Simulation summary

Al8As7Sb (I-42m) | DFT (PBEsol) | CBM effective mass: 0.31 m0
cadmium silicon diphosphide chalcopyrite, under biaxial strain of +1.5% in the (001) plane | DFT (PBEsol) | CBM effective mass: 0.35 m0
Ca1 O6 Pb2 Ti1 (F-43m), in the SrTiPb₂O₆ lattice | DFT (PBEsol) | CBM effective mass: 0.36 m0
Cs2 In1 Sb1 (P2₁/m), uniaxial strain ε = -1% along [010] | revTPSS (remark: doubtful) | CBM effective mass: 0.98 m0
Pt2 S2 Se4 Ti1 (Cm) | r2SCAN+rVV10 | CBM effective mass: 0.56 m0
Ag4 Ga4 S6 Se1 Te1 (P1) | optB88-vdW | CBM effective mass: 0.13 m0
Ba2PdS (R-3m) | DFT (PBEsol) (remark: doubtful) | CBM effective mass: 0.30 m0
Sr2SnO4 (P42/ncm) | MS2 | CBM effective mass: 0.38 m0
layered perovskite strontium pyroniobate (Cmc2₁), uniaxial strain ε = -3% along [100] | DFT (r2SCAN) | CBM effective mass: 1.34 m0
Br6 Li2 Pt1 (Fm-3m) | DFT (r2SCAN) | CBM effective mass: 0.41 m0
RhC₆N₆H₃ (P-31m) | DFT (r2SCAN) (remark: doubtful) | CBM effective mass: 1.97 m0
B2 C1 Se1 (I-42d), in the B₂CS lattice | mBEEF | CBM effective mass: 0.32 m0
Lu6 O12 W1 (R-3) | DFT (r2SCAN) (remark: doubtful) | CBM effective mass: 4.67 m0
Cs1 F6 Hg1 Sc1 (P312), in the CsHgGaF₆ lattice | DFT (r2SCAN) | CBM effective mass: 0.90 m0
C₂₈H₃₀O₂S₂ (P-1) | DFT (LDA) | CBM effective mass: 1.73 m0
Hf2 Se10 Sn2 Zr1 (P-3m1) | rev-vdW-DF2 (remark: doubtful: the gap is so narrow that the bands may be inverted) | CBM effective mass: 0.41 m0
NaCa2Fe2N3 (Cc) | DFT (r2SCAN) | CBM effective mass: 1.31 m0
hydrogen chloride (HCl) (Pnma) | r2SCAN+D3(BJ) | CBM effective mass: 0.48 m0
C8H9FN2O3 (P-1) | r2SCAN+D3(BJ) (remark: doubtful) | CBM effective mass: 4.51 m0
Cs1 K1 Na2 P4 Zn4 (I4mm) | DFT (r2SCAN) | CBM effective mass: 0.16 m0
Cr1 F6 Ga1 (P3) | DFT (r2SCAN) | CBM effective mass: 4.30 m0
GeSi13 (Cm), +1.6% uniaxial strain along [010] | DFT (PBEsol) | CBM effective mass: 0.27 m0
As2 Te1 Zn1 (R3m) | v2-sregTM (remark: doubtful) | CBM effective mass: 0.35 m0
Ga1 In1 O6 Sc2 (R3), under uniaxial strain of +1.5% in the [11-20] direction, other dimensions fixed | DFT (r2SCAN) | CBM effective mass: 0.43 m0